Calculated properties

## MgGa2O4(001) covered by Cu(111)
r²SCAN+rVV10 results
remark: this method failed a lab check: a work of adhesion's change between two substrates
work of separation (WoS): 0.82 J/m2
work of adhesion (capped at twice the metal surface energy): 0.82 J/m2
Young–Dupré contact angle: 124 deg

## InGaAs (In content 81.25%)/Al0.8125Ga0.1875As0.25Sb0.75, strained to InAs (001)
HSE06 + spin-orbit coupling results
ΔEc (Al0.8125Ga0.1875As0.25Sb0.75 relative to In0.8125Ga0.1875As): 1.219 eV
ΔEv (In0.8125Ga0.1875As relative to Al0.8125Ga0.1875As0.25Sb0.75): -0.127 eV
computed band gap of In0.8125Ga0.1875As: 0.262 eV
computed band gap of Al0.8125Ga0.1875As0.25Sb0.75: 1.355 eV

## orthorhombic Ru5Si3(110)/cubic Ge(110)
r²SCAN+rVV10 with HSE06 band edges results
remark: this method failed a lab check: a barrier's change between two metals on one substrate
Schottky barrier to the conduction band: 0.65 eV
Schottky barrier to the valence band: 0.02 eV

## cubic Laves phase PrPt2(110)/orthorhombic LaAsTe(001) interface
r²SCAN+rVV10 results
remark: this method failed a lab check: work of separation
work of interfacial separation: 2.02 J/m2

## spinel ZnAl2S4(100)/trigonal GeO2(10-11) junction
r²SCAN+rVV10 with HSE06 band edges results
ΔEv (ZnAl2S4 relative to GeO2): 2.25 eV
ΔEc (ZnAl2S4 relative to GeO2): 0.23 eV

## Pt3In/Ge(001)
r2SCAN results
interfacial energy σ: -0.14 J/m2

## SiGe with an a-Sc0.6Zr0.4O1.7 overlayer
r²SCAN with hybrid band edges results
remark: a learned potential made the glass; this method failed its lab check
ΔEc (Sc0.6Zr0.4O1.7 relative to SiGe): 1.908 eV
ΔEv (SiGe relative to Sc0.6Zr0.4O1.7): 2.847 eV

## Ag(111) on Nb2O5(100) (B-type pentoxide structure)
r²SCAN+rVV10 with HSE06 band edges results
Schottky barrier to the conduction band: 0.34 eV

## trigonal Ta2C(01-11)/cubic GaAs(110)
r²SCAN+rVV10 with HSE06 band edges results
remark: this method failed a lab check: a barrier's change between two metals on one substrate
Schottky barrier to the conduction band: 0.33 eV
Schottky barrier to the valence band: 0.98 eV

## amorphous Ca0.7Si0.3O1.3 on Ga2AsP
dielectric-dependent PBE0 results
remark: a learned potential made the glass; this method failed its lab check
computed gate dielectric bandgap: 6.338 eV

## film of RhTa on a-Al2O3
r2SCAN results
remark: a learned potential made the glass
vacuum work function of the separated metal slab: 4.171 eV
work of separation W_sep without relaxation: 2.371 J/m2

## SiC(111)B [F-43m]/tetragonal SrAu2O4(100) junction
r²SCAN+rVV10 with HSE06 band edges results
ΔEv (SiC relative to SrAu2O4): 0.60 eV
ΔEc (SiC relative to SrAu2O4): -0.30 eV

## rhombohedral BaSnF6(01-12)/β-K2SO4(010) junction
r²SCAN+rVV10 with HSE06 band edges results
ΔEv (BaSnF6 relative to K2SO4): -2.58 eV
ΔEc (BaSnF6 relative to K2SO4): -2.41 eV

## film of crystalline Ag on a-ZrO2
r²SCAN with HSE06 band edges results
remark: a learned potential made the glass; doubtful
Schottky barrier to the valence band: 3.674 eV

## rhombohedral NaTlO2(10-14)/enargite-type Cu3PSe4(110) interface
r²SCAN+rVV10 results
work of interfacial separation: 0.41 J/m2
minimum interfacial distance: 1.95 Å
interface dipole Δ: -0.71 eV

## aluminum replacing silicon at the interface between NiSi(001) and Si(001), incorporated dose: 1.12x10^14 at/cm2
r2SCAN results
remark: an idealized interface; this method failed its lab check
electron Schottky barrier height shift, doped minus undoped: -0.01 eV

## Mg(0001) on TiAl-ended Ti3AlC(001) (antiperovskite structure)
r²SCAN+rVV10 results
work of separation (WoS): 1.93 J/m2
work of adhesion (capped at twice the metal surface energy): 1.33 J/m2
Young–Dupré contact angle: 0 deg
interface distance d_int: 2.28 Å

## ZrAg/Si(001)
r2SCAN results
interfacial energy σ: -0.97 J/m2

## Pb(001) on ZrN(001) (rock salt structure)
r²SCAN+rVV10 results
work of separation (WoS): 1.21 J/m2
work of adhesion (capped at twice the metal surface energy): 0.93 J/m2
Young–Dupré contact angle: 0 deg
interface distance d_int: 2.95 Å

## tetragonal Ba3In2O6(001)/cubic LaP(100) interface
r²SCAN+rVV10 results
work of interfacial separation: 1.68 J/m2
minimum interfacial distance: 2.37 Å
interface dipole Δ: -0.89 eV

## Ni3Si/H-terminated diamond(110)
r2SCAN results
interfacial energy σ: 1.11 J/m2

## I4/mmm Sr2TiO4(001) on Fm-3m BaTe(100)
r²SCAN+rVV10 with HSE06 band edges results
ΔEv (Sr2TiO4 relative to BaTe): -1.32 eV
ΔEc (Sr2TiO4 relative to BaTe): 0.17 eV

## amorphous Hf0.7Nb0.3O1.84N0.2 on GaN
r²SCAN with hybrid band edges results
remark: a learned potential made the glass
ΔEv (GaN relative to Hf0.7Nb0.3O1.84N0.2): 0.631 eV

## largely disordered Pt3Zr on amorphous ZrO2 with 4.5 O/nm² between them
r²SCAN with HSE06 band edges results
remark: a learned potential made the glass; doubtful
Schottky barrier to the valence band: 2.998 eV